Calculated properties

When Mg3Ag5Sn (P63/mcm) is calculated with r2SCAN meta-GGA, the electron occupation of the 4d subshell per silver atom is 9.9, the silver 4d band centre (filled states only, Fermi level at zero) is -5.35 eV, the electron occupation of the 5s subshell per tin atom is 1.6, the tin 5s band centre (filled states only, Fermi level at zero) is -7.49 eV, the electron occupation of the 5p subshell per tin atom is 3.5 and the tin 5p band centre (filled states only, Fermi level at zero) is -3.66 eV.
When Na2NpBr6 (P4_2/mnm) is calculated with r2SCAN+U, the magnetic moment per atom is 0.0 μB per atom.